DFT results

Crystal & Space group & Theory & Result \\
\hline
KPa(AsO4)2 & P-3m1 & r2SCAN + SOC & spin splitting ΔEVB 0.00 meV; valence-band spin-splitting coefficient α 0.00 eV Å; conduction-band spin splitting 0.00 meV; conduction-band spin-splitting coefficient α 0.00 eV Å \\
Ag2GaBS4 & I-4 & r2SCAN + SOC & spin splitting ΔEVB 20 meV; conduction-band spin splitting 0.00 meV \\